Simulation summary

cubic Ni7Si (Fm-3m, No. 225), +2.4% uniaxial strain along [111] | SevenNet-l3i5 (machine-learned potential) | volume 10.9 Å³ per atom
CuBi2PbO6 (R3) | PBEsol | formation energy -0.96 eV per atom